TaSi₇C₈ (R3m) by BLYP (remark: doubtful: it includes the strain energy of another functional's geometry) => ΔHf -0.2 eV/atom
CoRuPt₂Ni₆Al₆ (Imm2) by PBEsol => ΔHf -0.5 eV/atom
Ca₄GeTe₃S₂ (P1) by PET-OMAD-S (machine-learned potential) => ΔHf -1.5 eV/atom
YIn₆ (P4/nbm) by PBEsol => ΔHf -0.2 eV/atom